DFT (PBEsol) predicts that a neutral Si vacancy in GeSiO4 (Cmmm) (24-atom cell) (remark: doubtful: the moment doesn't fit the electron count, so bands are partly filled on this k-mesh) has a net spin magnetic moment per cell of 3.656 μ_B and a largest atomic spin magnetic moment of 0.416 μ_B.

hybrid DFT (HSE06) predicts that Sb_Se (site 2 of 4) in Cd3Hg3S2Se4 (P3m1, #156) (25% Sb doping) (remark: doubtful) has a net spin magnetic moment per cell of 0.001 μ_B and a largest atomic spin magnetic moment of 0.001 μ_B.